formula & case & method & remark & result \\
\hline
tetragonal (P42/nmc) HfO2 with Al on 6.25% of the cation sites and Mo on 3.12% of the cation sites & stress-free, one quasi-random Hf29Al2MoO64 cell & r2SCAN+rVV10 & the tetragonal cell is distorted, and is tetragonal only on average & mean Born charge of aluminum 3.21 e; mean Born charge of hafnium 5.18 e; mean Born charge of molybdenum 6.35 e; mean Born charge of oxygen -2.55 e \\
monoclinic (P21/c) ZrO2 with Al on 6.25% of cation sites and H on 3.12% of anion sites & stress-free, one quasi-random Zr30Al2O62H2 cell & r2SCAN+rVV10 & - & mean Born charge of aluminum 3.40 e; mean Born charge of zirconium 5.24 e; mean Born charge of oxygen -2.62 e; mean Born charge of hydrogen -0.88 e \\
polar orthorhombic (Pca21) HfO2 with Al on 12.5% of the cation sites and Mo on 6.25% of the cation sites & stress-free, one quasi-random Hf26Al4Mo2O64 cell & r2SCAN+rVV10 & - & mean Born charge of aluminum 3.44 e; mean Born charge of hafnium 5.21 e; mean Born charge of molybdenum 6.22 e; mean Born charge of oxygen -2.52 e \\